Task: estimate the N12-SX result for KNaMnH<sub>6</sub> in F-43m, no. 216.
Answer: computed energy band gap 4.1 eV

Task: estimate the PBEsol+D3(BJ) result for BaSiS<sub>3</sub> in C2/m, no. 12 (lattice fixed to that of BaSiSe<sub>3</sub>).
Answer: computed energy band gap 2.8 eV

Q: What does SOGGA11-X give for anti-K2NiF4-type Ca<sub>4</sub>Bi<sub>2</sub>O (+4.5% biaxial strain parallel to (100), zero out-of-plane strain)?
A: The computed energy band gap is 2.6 eV.

Task: estimate the hybrid DFT (HSE06) result for Zn<sub>5</sub>S<sub>2</sub>SeTe<sub>2</sub> in Cm, no. 8.
Answer: computed energy band gap 1.9 eV

Task: estimate the DFT (r2SCAN) result for Li<sub>3</sub>PSe<sub>4</sub> in Pmn2<sub>1</sub>, no. 31.
Answer: computed energy band gap 2.3 eV

Task: estimate the LAK result for thortveitite-type Sc<sub>2</sub>Ge<sub>2</sub>O<sub>7</sub>.
Answer: computed energy band gap 5.2 eV

Q: What does TASK give for C<sub>10</sub>H<sub>24</sub>N<sub>2</sub>NiO<sub>6</sub> in C2, no. 5 (P = 4 GPa)?
A: The computed energy band gap is 3.0 eV.

Task: estimate the r²SCAN+rVV10 result for VInSbF<sub>6</sub> in P3, no. 143 (all spins aligned parallel).
Answer: computed energy band gap 1.3 eV

Q: What does evGW0@PBEsol give for V<sub>2</sub>MoO<sub>8</sub> in Cmm2, no. 35 (-1.5% [100] uniaxial strain)?
A: The computed energy band gap is 2.5 eV.

Q: What does DFT (PBEsol) give for ordered RhAl<sub>1.5</sub>In<sub>1.5</sub> in Pmc2<sub>1</sub>, no. 26?
A: The computed energy band gap is 0.0 eV.

Q: What does HSE12 give for PtPd<sub>2</sub>Zn<sub>6</sub> in C2/m, no. 12?
A: The computed energy band gap is 0.0 eV.

Q: What does DFT (LDA) give for CuGe<sub>2</sub>SeTe<sub>2</sub> in Imm2, no. 44?
A: The computed energy band gap is 0.0 eV.